Relaxed structures from a DFT study of interstitial He at the 90° Shockley partial in Si (Fd-3m)

They can include metastable forms and reference structures, such as a clean host or a free molecule. Learned potentials proposed many of the starting structures, and made any amorphous part.

The defect in the dipole's cell (HeSi576, charge +2), relaxed in r2SCAN:
577
Lattice="18.8602 -18.9094 0.0129 21.0645 18.9094 -0.0214 0 0 15.3992" pbc="T T T"
Si 19.64 -16.147 0.018
Si 21.832 -15.348 0.019
Si 15.068 -12.994 0.014
Si 21.735 -12.988 0.013
Si 17.289 -12.202 0.015
Si 23.923 -12.16 0.012
Si 10.551 -9.861 0.016
Si 17.257 -9.835 0.012
Si 23.897 -9.816 0.008
Si 19.482 -9.053 0.01
Si 19.513 -6.69 0.012
Si 26.128 -6.693 0.001
Si 8.263 -5.884 0.01
Si 15.067 -5.896 0.005
Si 21.739 -5.904 0.008
Si 28.342 -5.924 0.021
Si 28.389 -3.577 0.031
Si 15.165 -3.529 0.005
Si 21.843 -3.544 0.01
Si 3.686 -2.758 0.02
Si 17.437 -2.756 0.005
Si 24.074 -2.76 0.002
Si 17.734 -0.405 0.013
Si 1.087 0.397 0.029
Si 19.971 0.398 -0.005
Si 20.258 2.749 0.006
Si 34.016 2.706 0.014
Si 7.34 2.79 0.002
Si 13.745 2.894 0.017
Si 22.506 3.544 0.005
Si 29.326 3.461 0.041
Si 36.227 3.549 0.004
Si 15.953 3.605 0.007
Si 29.362 5.847 0.021
Si 16.017 5.941 0.01
Si 22.62 5.905 0.004
Si 31.612 6.649 -0.002
Si 18.229 6.709 0.003
Si 24.863 6.68 0.006
Si 24.897 9.048 0.003
Si 11.644 9.064 -0.009
Si 18.252 9.058 0.006
Si 13.852 9.827 0.025
Si 20.461 9.848 -0.001
Si 27.131 9.829 0.014
Si 20.427 12.207 -0.003
Si 27.107 12.205 0.002
Si 16.027 12.939 -0.012
Si 22.638 12.994 -0.005
Si 22.539 15.355 -0.007
Si 18.112 16.135 -0.012
Si 3.35 -0.398 0.08
Si 7.631 0.427 0.072
Si 13.828 12.161 0.058
Si 30.607 -2.846 0.158
Si 13.348 0.612 0.263
Si 31.19 -0.61 0.669
Si 11.134 0.616 1.255
Si 33.372 -0.613 1.67
Si 11.719 -3.426 1.806
Si 10.578 2.867 1.76
Si 16.323 -16.143 1.942
Si 18.527 -15.344 1.944
Si 18.419 -12.985 1.938
Si 25.023 -12.958 1.923
Si 13.894 -12.255 1.937
Si 20.628 -12.198 1.936
Si 13.89 -9.862 1.929
Si 20.594 -9.838 1.933
Si 27.186 -9.816 1.907
Si 16.128 -9.063 1.938
Si 29.406 -9.092 1.926
Si 9.432 -9.041 1.943
Si 22.803 -9.041 1.934
Si 29.401 -6.772 1.933
Si 16.162 -6.685 1.941
Si 22.831 -6.689 1.932
Si 9.437 -6.637 1.931
Si 18.408 -5.908 1.937
Si 25.047 -5.908 1.925
Si 11.687 -5.825 1.869
Si 25.137 -3.555 1.928
Si 4.837 -3.536 1.949
Si 18.513 -3.542 1.942
Si 33.758 -2.904 1.931
Si 20.762 -2.752 1.932
Si 14.055 -2.702 1.909
Si 21.032 -0.397 1.919
Si 27.601 -0.426 1.875
Si 23.296 0.393 1.873
Si 37.715 0.405 1.915
Si 23.614 2.743 1.921
Si 4.076 2.761 1.934
Si 16.966 2.756 1.938
Si 32.728 3.385 1.927
Si 19.192 3.545 1.934
Si 25.904 3.496 1.918
Si 6.231 3.608 1.905
Si 12.713 3.73 1.921
Si 32.719 5.801 1.919
Si 19.3 5.902 1.93
Si 25.988 5.872 1.922
Si 12.735 6.037 1.932
Si 14.951 6.739 1.935
Si 21.524 6.696 1.928
Si 8.343 6.769 1.863
Si 28.268 9.032 1.939
Si 14.955 9.068 1.946
Si 21.56 9.059 1.928
Si 17.157 9.846 1.93
Si 23.785 9.845 1.927
Si 17.121 12.192 1.928
Si 23.761 12.212 1.924
Si 19.316 12.988 1.923
Si 25.985 13.007 1.927
Si 19.213 15.342 1.915
Si 21.403 16.143 1.916
Si 21.086 18.504 1.925
Si 31.597 -6.008 2.021
Si 27.354 -2.783 1.956
Si 7.062 -2.708 1.956
Si 14.527 -0.373 2.01
Si 4.482 0.413 2
Si 16.744 0.4 1.962
Si 30.377 2.646 2.023
Si 28.249 6.634 1.962
Si 31.577 -3.683 2.091
Si 6.793 -0.342 2.107
Si 29.819 0.328 2.32
Si 11.233 -0.343 3.462
Si 34.263 0.342 3.684
Si 9.471 3.683 3.696
Si 26.089 -9.067 3.839
Si 12.774 -9.033 3.846
Si 12.79 -6.633 3.825
Si 24.072 -2.758 3.848
Si 10.66 -2.65 3.754
Si 24.293 -0.402 3.823
Si 36.572 -0.413 3.787
Si 1.107 0.405 3.847
Si 26.512 0.37 3.772
Si 33.983 2.707 3.826
Si 13.685 2.782 3.828
Si 22.52 3.54 3.847
Si 36.209 3.534 3.835
Si 22.631 5.906 3.849
Si 9.449 6.008 3.766
Si 24.877 6.684 3.845
Si 24.914 9.061 3.847
Si 20.418 12.197 3.849
Si 27.151 12.252 3.847
Si 22.628 12.984 3.847
Si 22.522 15.344 3.841
Si 18.113 16.147 3.839
Si 19.646 -16.144 3.869
Si 21.836 -15.343 3.87
Si 15.061 -13.008 3.857
Si 21.731 -12.989 3.862
Si 17.285 -12.213 3.86
Si 23.926 -12.193 3.857
Si 10.547 -9.872 3.863
Si 17.258 -9.846 3.858
Si 23.888 -9.848 3.855
Si 19.483 -9.06 3.857
Si 19.517 -6.697 3.857
Si 26.092 -6.738 3.85
Si 28.308 -6.036 3.853
Si 15.05 -5.871 3.863
Si 21.741 -5.904 3.855
Si 8.326 -5.805 3.864
Si 28.329 -3.729 3.863
Si 34.821 -3.613 3.884
Si 15.124 -3.494 3.871
Si 21.846 -3.546 3.852
Si 8.313 -3.39 3.854
Si 3.662 -2.768 3.865
Si 17.415 -2.744 3.867
Si 3.338 -0.406 3.87
Si 17.717 -0.392 3.925
Si 13.429 0.425 3.902
Si 19.985 0.396 3.877
Si 20.27 2.75 3.857
Si 26.983 2.699 3.874
Si 7.296 2.892 3.857
Si 15.901 3.553 3.857
Si 29.355 5.821 3.914
Si 15.994 5.907 3.86
Si 31.607 6.633 3.853
Si 18.21 6.687 3.853
Si 11.644 6.774 3.852
Si 18.241 9.04 3.852
Si 11.638 9.094 3.859
Si 13.859 9.818 3.878
Si 20.45 9.837 3.852
Si 27.153 9.859 3.856
Si 13.842 12.141 3.911
Si 16.025 12.953 3.864
Si 30.466 -2.868 4.026
Si 29.321 3.421 3.974
Si 7.704 0.603 4.122
Si 29.907 -0.617 4.532
Si 9.908 0.606 5.123
Si 27.69 -0.612 5.521
Si 10.446 2.85 5.628
Si 11.709 -3.436 5.739
Si 33.414 -0.43 5.713
Si 37.703 0.398 5.705
Si 8.358 6.75 5.715
Si 21.106 18.512 5.744
Si 16.297 -16.152 5.785
Si 18.509 -15.356 5.791
Si 18.408 -12.995 5.788
Si 25.021 -12.943 5.796
Si 13.937 -12.207 5.782
Si 20.619 -12.208 5.788
Si 13.912 -9.83 5.77
Si 20.583 -9.849 5.785
Si 27.193 -9.826 5.76
Si 22.792 -9.059 5.779
Si 29.401 -9.062 5.794
Si 9.43 -9.049 5.789
Si 16.146 -9.049 5.781
Si 16.177 -6.68 5.778
Si 22.814 -6.71 5.782
Si 29.397 -6.74 5.802
Si 9.435 -6.648 5.785
Si 31.604 -5.997 5.844
Si 18.42 -5.906 5.78
Si 25.025 -5.941 5.775
Si 11.68 -5.833 5.763
Si 4.822 -3.552 5.781
Si 25.088 -3.605 5.778
Si 18.529 -3.545 5.78
Si 27.298 -2.894 5.768
Si 20.778 -2.751 5.779
Si 33.706 -2.792 5.783
Si 7.033 -2.709 5.771
Si 14.015 -2.697 5.818
Si 21.063 -0.399 5.791
Si 4.323 0.407 5.822
Si 16.582 0.406 5.847
Si 23.302 0.403 5.772
Si 16.953 2.75 5.786
Si 4.08 2.773 5.783
Si 23.602 2.754 5.78
Si 19.187 3.537 5.777
Si 25.875 3.527 5.78
Si 32.857 3.508 5.784
Si 6.24 3.63 5.801
Si 12.659 3.584 5.754
Si 12.703 5.93 5.763
Si 19.298 5.899 5.778
Si 25.975 5.894 5.779
Si 32.781 5.881 5.774
Si 14.916 6.696 5.785
Si 21.526 6.687 5.774
Si 28.23 6.663 5.809
Si 14.938 9.037 5.8
Si 28.26 9.048 5.787
Si 21.56 9.051 5.774
Si 17.148 9.815 5.777
Si 23.786 9.833 5.773
Si 17.124 12.158 5.775
Si 23.757 12.2 5.769
Si 19.312 12.987 5.772
Si 25.979 12.992 5.771
Si 19.217 15.348 5.766
Si 21.41 16.146 5.767
Si 31.578 -3.675 5.9
Si 6.53 -0.375 5.883
Si 14.261 -0.335 5.948
Si 30.632 2.679 5.886
Si 31.23 0.373 6.178
Si 9.814 -0.375 7.309
Si 26.777 0.334 7.538
Si 10.41 -2.682 7.596
Si 24.453 -0.407 7.64
Si 34.519 0.373 7.599
Si 9.466 3.676 7.587
Si 9.441 5.999 7.642
Si 19.641 -16.147 7.717
Si 21.833 -15.348 7.718
Si 15.067 -12.994 7.713
Si 21.735 -12.988 7.713
Si 17.289 -12.202 7.715
Si 23.923 -12.16 7.711
Si 10.549 -9.866 7.716
Si 17.258 -9.834 7.711
Si 23.897 -9.816 7.708
Si 12.783 -9.053 7.697
Si 19.483 -9.052 7.71
Si 26.106 -9.035 7.685
Si 12.812 -6.668 7.674
Si 19.516 -6.688 7.711
Si 26.127 -6.694 7.7
Si 8.263 -5.885 7.709
Si 15.067 -5.897 7.705
Si 21.743 -5.9 7.707
Si 28.341 -5.928 7.721
Si 28.385 -3.582 7.73
Si 34.806 -3.63 7.685
Si 8.187 -3.512 7.698
Si 15.165 -3.53 7.704
Si 21.851 -3.538 7.709
Si 3.687 -2.758 7.72
Si 17.437 -2.757 7.704
Si 24.086 -2.75 7.7
Si 17.735 -0.405 7.713
Si 36.728 -0.408 7.66
Si 1.09 0.398 7.727
Si 19.973 0.397 7.693
Si 20.261 2.749 7.706
Si 27.026 2.695 7.668
Si 34.013 2.707 7.712
Si 7.34 2.79 7.702
Si 13.743 2.894 7.716
Si 29.334 3.432 7.746
Si 22.511 3.542 7.705
Si 36.225 3.549 7.702
Si 15.952 3.605 7.707
Si 29.362 5.829 7.721
Si 16.017 5.942 7.71
Si 22.622 5.904 7.704
Si 31.608 6.643 7.698
Si 11.647 6.742 7.683
Si 18.228 6.709 7.703
Si 24.865 6.677 7.706
Si 24.898 9.046 7.703
Si 11.643 9.065 7.691
Si 18.252 9.057 7.705
Si 13.851 9.829 7.725
Si 20.461 9.848 7.699
Si 27.132 9.827 7.714
Si 20.428 12.207 7.696
Si 27.108 12.203 7.701
Si 16.025 12.942 7.689
Si 22.638 12.994 7.695
Si 22.54 15.355 7.692
Si 18.108 16.135 7.688
Si 3.352 -0.398 7.779
Si 7.631 0.427 7.772
Si 13.827 12.163 7.759
Si 30.599 -2.848 7.86
Si 13.346 0.612 7.963
Si 31.137 -0.604 8.369
Si 11.133 0.616 8.955
Si 33.345 -0.604 9.361
Si 11.719 -3.426 9.506
Si 10.577 2.867 9.46
Si 16.324 -16.143 9.639
Si 18.528 -15.344 9.642
Si 18.419 -12.985 9.637
Si 25.023 -12.957 9.622
Si 13.894 -12.254 9.637
Si 20.629 -12.197 9.635
Si 13.89 -9.862 9.629
Si 20.594 -9.838 9.632
Si 27.186 -9.816 9.607
Si 16.129 -9.062 9.638
Si 29.406 -9.092 9.626
Si 9.432 -9.042 9.642
Si 22.803 -9.041 9.633
Si 29.401 -6.772 9.633
Si 16.163 -6.685 9.64
Si 22.833 -6.687 9.632
Si 9.437 -6.638 9.63
Si 18.409 -5.907 9.636
Si 25.048 -5.907 9.625
Si 11.687 -5.825 9.569
Si 25.14 -3.553 9.629
Si 4.838 -3.536 9.648
Si 18.515 -3.541 9.64
Si 33.749 -2.894 9.629
Si 20.765 -2.751 9.629
Si 14.054 -2.702 9.608
Si 21.042 -0.397 9.612
Si 27.614 -0.426 9.583
Si 23.312 0.391 9.561
Si 37.719 0.406 9.608
Si 23.623 2.741 9.619
Si 4.077 2.761 9.633
Si 16.966 2.756 9.636
Si 32.732 3.386 9.629
Si 19.191 3.544 9.631
Si 25.917 3.491 9.616
Si 6.231 3.608 9.605
Si 12.712 3.73 9.621
Si 32.719 5.801 9.62
Si 19.3 5.902 9.629
Si 25.991 5.869 9.621
Si 12.735 6.037 9.631
Si 14.951 6.74 9.634
Si 21.524 6.696 9.627
Si 8.343 6.769 9.563
Si 28.269 9.029 9.638
Si 14.955 9.069 9.646
Si 21.56 9.058 9.627
Si 17.157 9.847 9.628
Si 23.785 9.845 9.625
Si 17.121 12.192 9.626
Si 23.761 12.211 9.623
Si 19.316 12.988 9.621
Si 25.985 13.006 9.626
Si 19.213 15.342 9.613
Si 21.404 16.143 9.614
Si 21.088 18.504 9.621
Si 31.595 -6.005 9.721
Si 27.357 -2.783 9.657
Si 7.062 -2.708 9.656
Si 14.526 -0.373 9.709
Si 4.483 0.413 9.699
Si 16.742 0.4 9.66
Si 30.383 2.646 9.732
Si 28.252 6.629 9.659
Si 31.571 -3.679 9.795
Si 6.794 -0.342 9.806
Si 29.81 0.339 10.037
Si 11.233 -0.343 11.161
Si 34.273 0.343 11.367
Si 9.471 3.684 11.396
Si 26.089 -9.066 11.539
Si 12.775 -9.032 11.546
Si 12.791 -6.632 11.524
Si 24.072 -2.757 11.548
Si 10.66 -2.65 11.453
Si 24.288 -0.401 11.522
Si 36.579 -0.413 11.478
Si 1.108 0.405 11.545
Si 26.505 0.373 11.467
Si 33.991 2.707 11.524
Si 13.684 2.782 11.527
Si 22.52 3.54 11.542
Si 36.214 3.535 11.533
Si 22.631 5.906 11.547
Si 9.449 6.009 11.466
Si 24.877 6.685 11.541
Si 24.914 9.062 11.545
Si 20.419 12.197 11.547
Si 27.151 12.252 11.546
Si 22.628 12.984 11.546
Si 22.522 15.344 11.54
Si 18.114 16.147 11.535
Si 19.646 -16.144 11.568
Si 21.836 -15.343 11.569
Si 15.062 -13.007 11.556
Si 21.731 -12.989 11.561
Si 17.286 -12.212 11.559
Si 23.926 -12.193 11.557
Si 10.547 -9.871 11.562
Si 17.259 -9.845 11.557
Si 23.888 -9.847 11.555
Si 19.484 -9.06 11.556
Si 19.518 -6.697 11.556
Si 26.092 -6.737 11.551
Si 28.309 -6.036 11.553
Si 15.051 -5.871 11.563
Si 21.741 -5.904 11.554
Si 8.326 -5.805 11.563
Si 28.33 -3.728 11.564
Si 34.821 -3.612 11.576
Si 15.124 -3.493 11.569
Si 21.846 -3.546 11.552
Si 8.313 -3.39 11.554
Si 3.662 -2.767 11.564
Si 17.416 -2.743 11.565
Si 3.338 -0.406 11.569
Si 17.717 -0.392 11.621
Si 13.428 0.425 11.601
Si 19.986 0.396 11.568
Si 20.27 2.749 11.553
Si 26.988 2.7 11.579
Si 7.296 2.893 11.557
Si 15.9 3.553 11.556
Si 29.357 5.823 11.615
Si 15.994 5.907 11.559
Si 31.608 6.635 11.553
Si 18.21 6.686 11.552
Si 11.644 6.774 11.552
Si 18.241 9.039 11.55
Si 11.638 9.094 11.559
Si 13.859 9.818 11.577
Si 20.45 9.837 11.551
Si 27.153 9.86 11.554
Si 13.843 12.142 11.609
Si 16.026 12.954 11.56
Si 30.462 -2.857 11.731
Si 29.329 3.423 11.681
Si 7.704 0.603 11.822
Si 29.901 -0.607 12.257
Si 9.907 0.606 12.823
Si 27.653 -0.618 13.225
Si 10.446 2.85 13.328
Si 11.709 -3.436 13.438
Si 33.452 -0.438 13.398
Si 37.705 0.398 13.401
Si 8.357 6.75 13.415
Si 21.107 18.512 13.441
Si 16.298 -16.153 13.485
Si 18.51 -15.356 13.491
Si 18.408 -12.995 13.488
Si 25.021 -12.943 13.496
Si 13.941 -12.203 13.482
Si 20.619 -12.208 13.487
Si 13.914 -9.828 13.469
Si 20.582 -9.85 13.485
Si 27.193 -9.825 13.46
Si 22.791 -9.06 13.479
Si 29.401 -9.062 13.494
Si 9.431 -9.047 13.488
Si 16.147 -9.047 13.48
Si 16.177 -6.679 13.477
Si 22.811 -6.712 13.482
Si 29.398 -6.739 13.502
Si 9.436 -6.647 13.485
Si 31.606 -5.997 13.542
Si 18.42 -5.906 13.479
Si 25.022 -5.944 13.475
Si 11.681 -5.833 13.462
Si 4.822 -3.551 13.48
Si 25.082 -3.608 13.48
Si 18.528 -3.545 13.479
Si 27.291 -2.901 13.468
Si 20.775 -2.751 13.478
Si 33.713 -2.801 13.48
Si 7.033 -2.709 13.47
Si 14.015 -2.696 13.517
Si 21.053 -0.399 13.486
Si 4.321 0.407 13.522
Si 16.584 0.406 13.545
Si 23.286 0.406 13.465
Si 16.953 2.75 13.484
Si 4.079 2.773 13.482
Si 23.595 2.756 13.478
Si 19.187 3.537 13.475
Si 25.865 3.533 13.477
Si 32.871 3.516 13.483
Si 6.239 3.63 13.5
Si 12.659 3.584 13.454
Si 12.704 5.929 13.463
Si 19.298 5.899 13.477
Si 25.973 5.899 13.477
Si 32.786 5.888 13.474
Si 14.917 6.696 13.484
Si 21.525 6.687 13.472
Si 28.228 6.67 13.506
Si 14.939 9.037 13.499
Si 21.56 9.051 13.473
Si 28.26 9.053 13.486
Si 17.149 9.815 13.476
Si 23.786 9.834 13.472
Si 17.125 12.158 13.472
Si 23.756 12.201 13.468
Si 19.312 12.987 13.47
Si 25.978 12.992 13.47
Si 19.218 15.347 13.464
Si 21.41 16.146 13.466
Si 31.581 -3.674 13.597
Si 6.529 -0.375 13.583
Si 14.263 -0.335 13.647
Si 30.654 2.69 13.588
Si 31.294 0.37 13.862
Si 9.814 -0.375 15.009
He 29.13 0.864 15.127
Si 26.696 0.326 15.242
Si 10.41 -2.682 15.296
Si 24.405 -0.415 15.346
Si 34.531 0.372 15.299
Si 9.466 3.676 15.287
Si 9.441 5.999 15.342
Si 12.785 -9.051 15.396
Si 26.107 -9.034 15.385
Si 12.813 -6.666 15.374
Si 34.813 -3.635 15.383
Si 8.187 -3.511 15.398
Si 36.737 -0.408 15.36
Si 27.001 2.702 15.367
Si 11.647 6.741 15.382
